Calculated properties

Within r2SCAN+U, V4O3F9 in P1, No. 1 is found to have a number of 3d electrons per vanadium atom in filled states of 2.9, a mean energy of the filled vanadium 3d states measured from the valence band edge of -3.49 eV, a number of 2p electrons per oxygen atom in filled states of 4.6, a mean energy of the filled oxygen 2p states measured from the valence band edge of -3.93 eV, a number of 2p electrons per fluorine atom in filled states of 5.6 and a mean energy of the filled fluorine 2p states measured from the valence band edge of -4.91 eV. ordered SnSe0.5S1.5 in Pm, No. 6 was studied in r2SCAN + SOC, where its SOC-induced valence-band spin splitting equals 9 meV, its k-linear spin-splitting coefficient of the valence band equals 0.38 eV Å and its conduction-band spin splitting equals 2 meV. Within DFT (r2SCAN), Mn3Ni2 in P4/mmm is found to have a reflection dip wavelength λ_dip of 420 nm and a reflectivity at the dip of 39 %. Within DFT (r2SCAN), AgCuSc2 in P4/mmm, No. 123 is found to have a ħω_p (intraband, unscreened) of 4.94 eV, a lowest plasmon frequency of 11.96 eV, a −ε′/ε″ (633 nm) of 0.46, a solar-weighted absorptance of an optically thick sample of 40 %, a visible light transmittance of a 10 nm film of 53 % and a hyperbolic spectral bandwidth Δ(ħω) of 0.00 eV. CuCa2O2Cl in R-3m, No. 166 was studied in r2SCAN + SOC, where its spin-orbit split-off energy equals 0.18 eV, its SOC-induced valence-band spin splitting equals 0.00 meV, its k-linear spin-splitting coefficient of the valence band equals 0.00 eV Å, its conduction-band spin splitting equals 0.00 meV and its spin-splitting strength α in the conduction band equals 0.00 eV Å. Within DFT (r2SCAN), Ag2Yb in Imma, No. 74 is found to have a mean Bader effective charge QB of Yb of 1.38 e and a mean Bader effective charge QB of Ag of -0.69 e. PdTi2C in R-3m, No. 166 was studied in DFT (r2SCAN), where its atomic volume equals 13.1 Å^3/atom. Hf5Ge3P in P63/mcm was studied in DFT (r2SCAN), where its interband contribution to ε2 at 3 eV equals 15 and its interband contribution to ε2 at 5 eV equals 13.